Calculated properties

rock-salt CaO, Fe dopant on a Ca site by the study of a defect in HSE06 (in r²SCAN's lattice) => donor ionisation energy EC − ED calculated with HSE06 3.02 eV, HSE06 defect acceptor level above the VBM 4.89 eV, depth of the deepest CTL from the closest band edge (HSE06 hybrid functional) 2.30 eV
Rh5Te8 (space group P-3m1, no. 164) by r²SCAN+rVV10 => shear elastic modulus 34 GPa, Young's modulus E 90 GPa
HfZrNiP (space group P21/m, no. 11), (1 1 1) surface, spin polarization neglected by DFT-r2SCAN => vacuum work function 3.83 eV
LiCaP (space group Pnma, no. 62) by DFT-r2SCAN => shear elastic modulus 40 GPa, Young's modulus E 95 GPa
WNiB (space group Pnma, no. 62) by DFT-r2SCAN => K0 336 GPa
SmPt3Cu2 (space group P6/mmm, no. 191) by DFT-r2SCAN (remark: 4f moments left out) => total magnetic moment per atom 0.00 μB/atom
Cu2CdGeTe2Se2 (space group C2, no. 5) by HSE06 with spin-orbit coupling => theoretical VBM–CBM gap 0.66 eV
Sc6TeSe5 (space group P-6m2) by DFT-r2SCAN => total magnetic moment per atom 0.00 μB/atom